{"formula": "theta-Al₂O₃", "case": "N_O–V_Al pair, charge: -1 e, spin: 1/2, sites: Al (CN = 4, mean d(Al–O) = 1.77 Å) and O (CN = 3, mean d(O–Al) = 1.79 Å), approx. symmetry: C1", "xc": "r2SCAN on HSE06 geometries", "remark": "this charge is never the stable one", "net spin on all the Al atoms [electrons]": 0.03, "net spin on all the N atoms [electrons]": 0.58, "net spin on all the O atoms [electrons]": 0.39}
{"formula": "clean AlN(10-10)", "case": "reaction Ga(CH3)3(g) → Ga(CH3)2* + CH3* (dissociative adsorption; Ga(CH3)2 goes to the N atom and CH3 to the Al atom) at two top atoms that face each other across a trough (bare Al and bare N), 1.23 nm² cell", "xc": "HSE06-D3(BJ)//r2SCAN+rVV10", "remark": "r2SCAN+rVV10 missed its lab check on barriers; a higher saddle may lie on the way; the saddle covers only a later part of the step; the saddle covers only part of the step; the saddle may be that of another motion", "reverse barrier [eV]": 0.55}
{"formula": "otherwise clean Si(001)-2×1", "case": "band of the Si-Cl stretch of Cl bonded to Si (one mode per cell) at the reacting site before the step Cl* + H* → HCl(g) (at the two atoms of one dimer (Si-Cl and C-H)), 2.4 nm² cell", "xc": "DFT (PBEsol)", "remark": "not checked against measurements", "infrared intensity (per cell, field normal to the surface) [km/mol]": 31}
{"formula": "missing nitrogen atom with 2 added hydrogen atoms near the GaN(0001)/Al₂O₃ interface", "case": "at a depth of 1.5 Å in GaN, measured from interface 1 between its Ga face (0001) and Al₂O₃", "xc": "HISS", "remark": "one site in one model; the same calculation in HSE06 missed its lab check", "transition level above valence band of GaN (+1/-1) [eV]": 3.45}
{"formula": "RhCl₃ on Al/Rh-terminated RhAl(110) with 7.9 preadsorbed CH₃ per nm²", "case": "surface cell area 1.01 nm²", "xc": "rev-vdW-DF2", "remark": "this method missed its lab check on clean surfaces; an adsorbed state may be short-lived; it may split as it lands", "change in adsorption energy from the clean surface (positive if weaker) [eV]": 2.64}
{"formula": "gaseous Mo(NH2NH)CpCl2", "xc": "PBE0-D3(BJ)//ωB97X-D3(BJ)", "energy of the singlet relative to the triplet [kJ/mol]": 24.5}
{"formula": "HMe-amd adsorbed on Al-terminated Ni2Al3(10-11)", "case": "HMe-amd: N,N'-dimethylacetamidine", "xc": "rev-vdW-DF2", "remark": "this method missed its lab check on binding energies", "harmonic free energy of adsorption at 10 Pa (200 °C) [eV]": -1.02, "harmonic free energy of adsorption at 10 Pa (300 °C) [eV]": -0.70, "harmonic free energy of adsorption at 10 Pa (400 °C) [eV]": -0.37}
{"formula": "orthorhombic LuCu₂", "sg": "Imma", "xc": "DFT (r2SCAN)", "remark": "not checked against measurements", "ballistic conductance per area (across the (111) plane) [×10¹⁵ S/m²]": 0.716, "ballistic conductance per area (mean over all planes) [×10¹⁵ S/m²]": 0.644}